{"compound": "HCHO* → HCO* + H* on Rh(111) precovered with 11.9 F/nm²", "system": "in-plane cell area 1.01 nm²", "method": "harmonic transition-state theory on optB88-vdW//rev-vdW-DF2", "remark": "the same calculation in rev-vdW-DF2 missed its lab check on clean surfaces' barriers; the barrier may be too high, as the path starts above the reactants' lowest state; any barrier to entering the layer is left out; only an estimate, as no saddle converged", "log10 of the probability of reaction per impinging gas molecule at 300 °C, provided the layer does not block it": -5.0}
{"compound": "reaction Zr(CH3O)* → Zr* + CH3O* on Al-terminated D023-ZrAl3(110)", "method": "harmonic transition-state theory on optB88-vdW//rev-vdW-DF2", "remark": "the same calculation in rev-vdW-DF2 missed its lab check on barriers", "200 °C forward rate constant, log10(k/s⁻¹)": -2.7, "300 °C forward rate constant, log10(k/s⁻¹)": -0.2, "400 °C forward rate constant, log10(k/s⁻¹)": 1.6, "log10(k_rev/s⁻¹) at 300 °C, per site at unit coverages": 5.1}
{"compound": "Ce-doped monoclinic HfO2 (P21/c) with 12.5% of cation sites substituted", "system": "-2% biaxial strain relative to the polar phase's (001) plane, lowest-energy orientation for this phase, one Hf28Ce4O64 SQS cell", "method": "DFT-PBEsol", "remark": "not checked against measurements; the monoclinic phase is strongly distorted", "calculated band gap (counting any defect levels) [eV]": 2.28}
{"compound": "clean monoclinic HfO2(001) slab", "system": "surface Hf atom (bonded to 6 O; 0.9 Å below the adsorbate-free surface's top heavy atom) beside reacted SiF4 (split into F3Si (on Hf and O) and F (on Hf)), surface concentration Γ = 0.95 nm⁻²", "method": "r²SCAN ΔSCF on r²SCAN+rVV10 geometries", "remark": "its lab check passed, but had no case like this; the surface is metastable, as it has a lower form; other products may be lower; less sure for a transition metal in a compound", "Hf 4f7/2 BE shift from the substrate signal [eV]": 0.01, "initial-state Hf 4f7/2 chemical shift referenced to the substrate signal [eV]": -0.17, "screening component of the substrate-referenced hafnium 4f7/2 binding-energy shift [eV]": 0.18}